Within optB88-vdW, the neutral point defect V_O (next to 2 Fe and 1 Sb) in FeSbO4 [Cmmm, No. 65] (24-atom cell, from the pure elements) (remark: doubtful: it includes the strain energy of another functional's geometry) is found to have a formation energy of 2.13 eV. Within DFT-PBEsol, the ilmenite KSbO3 (10-11) surface (18.2 Å film) is found to have an electron affinity of 2.32 eV. Within DFT-PBEsol, PtNiAl3 [Cm, No. 8] (under -0.5% of biaxial strain in the (11-20) plane) is found to have a lattice constant a of 7.081 Å, a lattice constant b of 4.124 Å and a lattice constant c of 5.015 Å. FeB-type MnB was studied in DFT-PBEsol, where its density of states within about 0.2 eV of the Fermi level equals 0.556 states/eV per atom, its spin polarisation near the Fermi level equals 29.33 % and its largest spin moment on one atom equals 1.736 μB. The point defect Sb_Te (site 2 of 4) in SnGeBi4Te8 [P-1, No. 2] (1 in 16) was studied in SevenNet-0 (machine-learned potential) (remark: doubtful: it includes the strain energy of another functional's geometry), where its substitution energy equals 0.73 eV. Within DFT (LDA), the neutral point defect V_Sc in ScBiAl2O6 [R3, No. 146] (40-atom cell) (remark: doubtful: the moment doesn't fit the electron count, so bands are partly filled on this k-mesh) is found to have a net spin moment of the cell of 0.824 μB and a largest spin moment on one atom of 0.075 μB. Within r2SCAN+D3(BJ), the point defect N_O in CaH2O2 [P-3m1, No. 164] (1 in 12) (remark: doubtful) is found to have a largest spin moment on one atom of 0.613 μB. Se8S [P1, No. 1] was studied in PBEsol+D3, where its hole mass (harmonic mean over directions) equals 0.241 m_e.